Computed values

1. AlCl₃ adsorption complex on clean Pd(111), non-dissociative adsorption, θ = 0.95 nm⁻²: vdW-DF2 d_min(Al_ads-Pd_surf) 2.47 Å
2. rock-salt Ga₀.₇₅Sc₀.₂₅N doped with 8.33 at.% La (cation basis), fully relaxed, single Ga₃₂Sc₁₂La₄N₄₈ SQS: r2SCAN+rVV10 effective number of nearest neighbors of Ga 4.4, average bond length lav of Ga 2.044 Å, effective number of nearest neighbors of Sc 5.3, average bond length lav of Sc 2.208 Å, effective number of nearest neighbors of La 5.5, average bond length lav of La 2.463 Å
3. Pd₂Si [P6̄2m, #189], Nᵢ migration, NH₃/H₂ atmosphere with 1 bar of each gas, along the fastest direction [001], extrapolated from the dilute regime assuming no compound forms: r2SCAN+rVV10 + harmonic transition-state theory on rescaled r2SCAN geometries and vibrations (remark: not checked against measurements; one saddle of the network is mostly a move of host atoms, with an assumed prefactor) log₁₀ of the permeability Φ (atoms m⁻¹ s⁻¹) at 100 °C -26.2, log₁₀ of the permeability Φ (atoms m⁻¹ s⁻¹) at 400 °C -4.1, log₁₀ of the permeability Φ (atoms m⁻¹ s⁻¹) at 800 °C 6.3
4. the gas-phase reaction BH2I → BI + H2: optB88-vdW//PBE0-D3(BJ) (remark: not checked against measurements) ΔrH(298 K) 276.8 kJ mol⁻¹
5. a 4-atom Pd cluster on monolayer h-BN, unreacted with the surface: r2SCAN+rVV10 (remark: this method missed its lab check) energy of the heaped or upright form less the flat-lying form -1.46 eV
6. the gas-phase dissociative ionization e⁻ + GeMeBr3 → GeBr3⁺ + CH3 + 2 e⁻: CCSD(T)//ωB97X-D3(BJ) (remark: not checked against measurements) thermodynamic threshold energy at 0 K 11.31 eV
7. polar o-phase (Pca21) Hf₀.₅Zr₀.₅O₂ (010) film with 6 layers of metal ions and vacuum on both sides, +3% in-plane biaxial strain, no adsorbates, polar axis along [001], Hf and Zr on alternating planes: r2SCAN on r2SCAN+rVV10 geometries (remark: not checked against measurements) E_surf (mean of both faces, relative to the equally strained crystal) 1.8 J/m2, E_rel (ref. bulk m-phase, P21/c, at zero strain) 641.5 meV per cation, bulk energy change from the unstrained monoclinic (P21/c) phase to the parent crystal at the slab's strain 110.7 meV per cation, size of the vacuum-level shift from one face to the other 0.00 eV
8. scission of surface-bound CHCC into surface-bound CH and C2 on the Al/Ir termination of IrAl(110): optB88-vdW//rev-vdW-DF2 (remark: not checked against measurements) ΔrE for separately adsorbed species -0.18 eV
9. rutile phase of TiO₂, (111)-oriented film strained by 25% of its lattice mismatch with IrO₂, C2/m phase: r2SCAN+rVV10 (remark: not checked against measurements; its symmetry isn't settled) mean distance between titanium and its coordinating neighbours 1.953 Å, minimum first-shell bond length R_min of Ti 1.914 Å, effective number of neighbours coordinating titanium 6, maximum Ti displacement from the ideal position 0.06 Å, maximum O displacement from the ideal position 0.01 Å
10. bare Mo(110) versus amorphous Si3N4 with 4.3 NH2 and 4.3 NH per nm², initial uptake of MoO2Cl2 after the inhibitor trichloro(propyl)silane (100 Pa; a layer with a one-molecule gap in each cell wherever it stays), precursor at 10 Pa: transition-state theory on rev-vdW-DF2//r2SCAN+rVV10 (no better than guessing on published processes) (remark: this method missed its lab check on sticking probabilities; first steps on ideal surfaces, not a film's selectivity; one patch of a glass that a learned potential made; the slab has a lower form; this approach missed its lab check on selectivity; uptake on Mo(110) may be too high; uptake on Si3N4 is rough) orders of magnitude by which uptake on Mo(110) is faster than on Si₃N₄ at 250 °C 10.4
11. amorphous Al₂O₃ with 7.2×10¹⁴ OH/cm², reaction O-[C3H9Si]* + Ru(EtCp)2 → O-Ru(EtCp)* + [C3H9Si]EtCp (Ru(EtCp)2 = bis(ethylcyclopentadienyl)ruthenium) at a full inhibitor layer of (dimethylamino)trimethylsilane (bound by SiMe3(NMe2) + H* → SiC3H9* + C2H7N; 2.7 per nm²), 1.11 nm² supercell: r2SCAN+rVV10 (remark: not checked against measurements; one patch of a glass that a learned potential made; the slab has a lower form) ΔEr for forming the adsorbed products from the non-interacting reactants 3.26 eV, ΔE_rxn (separated reactants → separated products) 3.82 eV
12. elementary step CH₂NH* + * → CH₂* + NH* on Ir(111): rev-vdW-DF2 (remark: not checked against measurements) ΔrE for separately adsorbed species -0.06 eV
13. amorphous SiO₂ with 4.1×10¹⁴ OH/cm², reaction O-H* + Ru(chd)(CO)3 → O-Ru(CO)3(chd·H)* (Ru(chd)(CO)3 = tricarbonyl(1,3-cyclohexadiene)ruthenium) at a full inhibitor layer of (dimethylamino)trimethylsilane (bound by SiMe3(NMe2) + H* → SiC3H9* + C2H7N; 2.8 per nm²), in-plane cell area 1.45 nm², pressure of the gas 10 Pa: transition-state theory on rev-vdW-DF2//r2SCAN+rVV10 (remark: not checked against measurements; from a constrained structure, not a true saddle; one patch of a glass that a learned potential made; the final products' energy is unknown; the slab has a lower form; with estimated vibrations) log10(r_net / s⁻¹) per site at 150 °C, competing reactions neglected -53.6, log10(r_net / s⁻¹) per site at 250 °C, competing reactions neglected -43.7, log10(r_net / s⁻¹) per site at 350 °C, competing reactions neglected -36.9
14. elementary step CHCHCHCCCO* + * → CHCHCHCC* + CO* on Ru(101̄1): rev-vdW-DF2 r‡(C–C), breaking bond 1.74 Å, ν_imag of the transition state (magnitude, slab frozen) 454 cm-1, net charge on the adsorbate at the saddle point (Bader partitioning) -1.18 e, ZPE difference between transition state and initial state 0.01 eV
15. HfO2/SiO2 on Si(110), O atom (bonded to 1 Si at 1.62 Å and 1 Hf at 1.95 Å with an angle of 143°; 2.0 Å into the amorphous SiO2 from the SiO2/HfO2 interface nearest the channel's upper face) in a stack: HSE06 ΔSCF (remark: atoms' shifts narrowly missed their lab check; one small model of the interface) O 1s binding energy shift with respect to the average peak position within the amorphous SiO₂ on the upper surface of the channel -1.04 eV
16. amorphous InGaZnO4, In atom (bonded to 6 O; 3.93 Å from the defect) at interstitial H (charge -1; as H on metal; nearest metals Ga at 1.8 Å, In at 2.0 Å, Ga at 2.9 Å, In at 2.9 Å and In at 3.0 Å): r²SCAN (remark: not checked against measurements; a learned potential made the glass; usually not the lowest form at this charge; without the cell's charged background, about 0.2 eV higher per unit of positive charge; with the core hole its sign may differ) initial-state In 1s core-level shift (CLS) from the mean In binding energy in the defect-free film -0.35 eV, change in the atom's initial-state In 1s binding energy on introducing the defect -0.19 eV
17. SnP₃ [R3̄m, #166], geometry optimized at the r²SCAN level: HSE specific Sharvin conductance, (0001) plane 0.337 ×10¹⁵ S/m², specific Sharvin conductance, (101̄0) plane 0.239 ×10¹⁵ S/m², specific Sharvin conductance, (112̄0) plane 0.245 ×10¹⁵ S/m², specific Sharvin conductance, (101̄1) plane 0.263 ×10¹⁵ S/m²
18. amorphous 2:3:1 indium-gallium-zinc oxide, 11 O atoms (those within 4 Å of the defect) at interstitial H (charge -1; as H on metal; nearest metals Ga at 1.6 Å, Zn at 1.7 Å, Ga at 2.5 Å, Ga at 3.0 Å and In at 3.0 Å): r²SCAN (remark: not checked against measurements; a learned potential made the glass; usually not the lowest form at this charge; includes a lasting rearrangement of the glass; without the cell's charged background, about 0.2 eV higher per unit of positive charge) initial-state contribution to the mean oxygen 1s binding-energy shift from the same atoms in the absence of the defect 0.05 eV
19. O interstitial in amorphous In-Ga-Zn-O (In:Ga:Zn = 2:1:2), at a site where it rests at charge 0 as a peroxide ion, with O bonded to Zn at 2.10 Å, In at 2.20 Å, In at 2.21 Å, and O bonded to In at 2.28 Å, In at 2.41 Å, In at 2.51 Å: DD-PBE0 (remark: a learned potential made the glass; not checked against measurements, and a related check on crystals missed; one site in one model) trap depth Ec − Et (0/2-) 1.25 eV, trap level Et − Ev (0/2-) 1.99 eV
20. bare Mo(110), reaction Mo(cht)(CO)3 → Mo(cht)(CO)3* (between the inhibitors; Mo(cht)(CO)3 = tricarbonyl(cycloheptatriene)molybdenum) at a full inhibitor layer of trimethoxy(propyl)silane (bound by Si(nPr)(OMe)3 → SiC5H13O2* + CH2O* + ½ H2; 2.0 per nm²), 1.54 nm² cell, gas at 10 Pa: transition-state theory on rev-vdW-DF2//r2SCAN+rVV10 (remark: not checked against measurements; from a constrained structure, not a true saddle; the inhibitors move aside, over an unknown barrier; the top may be a constrained point on the way into the layer; with estimated vibrations) Arrhenius activation energy referenced to the adsorbed state at 250 °C 0.98 eV, log10 of the surface reaction rate constant relative to the adsorbed state, k in s⁻¹, T = 250 °C 0.3, common logarithm of the rate coefficient for the reverse process (per second) at 250 °C -11.7, log10 of the reaction probability at 250 °C -12.4
21. amorphous Ga₂O₃ (a-Ga₂O₃), O atom (bonded to 3 Ga at 1.81 to 2.23 Å), defect-free, melt-quenched sample 3: LAK on r2SCAN geometries (remark: such values missed their lab check; a learned potential made the glass) ¹⁷O NMR quadrupolar coupling parameter C_Q 3.90 MHz
22. epitaxial Cu strained to the in-plane lattice of Rh(100): r2SCAN+rVV10 (remark: this method missed its lab check on wetting) layer 1 addition energy per atom, relative to the equilibrium bulk metal (negative: wets) -0.33 eV, energy cost per atom of growing monolayer 2 from strain-free bulk metal 0.01 eV, energy cost per atom of growing monolayer 3 from strain-free bulk metal 0.00 eV, Δγ for the first monolayer, bulk-metal reference -0.73 J/m2, Eb per atom at 1 ML vs. free atoms (positive = bound) 4.46 eV, energy cost per atom of placing the first monolayer in the second layer, with the substrate's top layer above it 0.56 eV
23. bixbyite In₂O₃, complex of substitutional Mg on the In site and a vacant In site (Mg_In–Va_In), charge -1, spin 1/2, on the In site with 6 O at a mean 2.18 Å and the In site with 6 O at a mean 2.19 Å, about C1 symmetry, nucleus: O with 1 Mg at 2.15 Å and 3 In at 2.17 to 2.20 Å, 2.78 Å from the atom with the most spin: PBEsol on HSE06 geometries a_iso(¹⁷O) -4.72 MHz, ¹⁷O anisotropic hfi parameter (A∥ − a)/2 -4.20 MHz, ¹⁷O CQ 1.94 MHz, spin density integrated over the atom's Voronoi cell 0.025 electrons
24. interstitial B segregated to the NiAl(110)/α-quartz SiO₂(0001) interface with O termination of the SiO₂, areal solute density 1/1.74 nm⁻², commensurate 15:8 surface cells, θ = 30°, ε(SiO₂) = 2.9%, 0.8%: GGA-PBEsol (remark: not checked against measurements; an idealized interface, with no sites tried inside the SiO2; the partner has distorted) segregation energy of the most favorable segregation site, with respect to an interstitial site in bulk NiAl (negative for binding) -2.94 eV